Ba3SnTe4 (Pmm2), temperature: 600, bands: hse06, doping: 21
functional: r²SCAN's bands fitted to HSE06's (with spin-orbit coupling)
bandgap of the input band structure (HSE06 with spin-orbit coupling, negative if the bands overlap): 2.11 eV

strontium bismuth oxide Sr₃Bi₂O (Cmcm, no. 63)
functional: r²SCAN's bands fitted to HSE06's (with spin-orbit coupling)
bandgap of the input band structure (HSE06 with spin-orbit coupling, negative if the bands overlap): -2.44 eV

iron arsenide FeAs₂ (Pnnm, no. 58)
functional: r²SCAN's bands fitted to HSE06's (with spin-orbit coupling)
bandgap of the input band structure (HSE06 with spin-orbit coupling, negative if the bands overlap): 1.29 eV

Zn₂TiGeN₄ (I-4, no. 82), temperature: 600, bands: hse06, doping: 21
functional: r²SCAN's bands fitted to HSE06's (with spin-orbit coupling)
bandgap of the input band structure (HSE06 with spin-orbit coupling, negative if the bands overlap): 3.99 eV